First-principles data

At the PBEsol ΔSCF on r2SCAN+rVV10 geometries level, a Cl atom (in a molecule with no bond to the surface; bonded to Hf) of intact adsorbed HfCp2Cl2 on OH-terminated amorphous SiO2 (4.1 OH nm⁻²) (at a coverage of 0.69/nm²) (remark: its lab check passed, but had no case like this; one small patch, and a learned potential made the glass; the surface is metastable, as it has a lower form) shows a BE(Cl 2p3/2) relative to E_vac of the surface prior to adsorption (single-line experimental calibration) of 204.10 eV.

At the RPBE ΔSCF on r2SCAN+rVV10 geometries level, a Cl atom (bonded to Ru of the surface; one of 3 alike) of reacted SnCl4 (split into Cl3Sn (on O and Ru) and Cl (on Ru)) on (2×2)-O_hcp/Ru(0001) at θ_O = 0.25 (at a coverage of 0.99/nm²) (remark: its lab check passed, but had no case like this; other products may be lower) shows an E_B(Cl 2p3/2) (E_F = 0, calibrated to one experimental line) of 198.00 eV.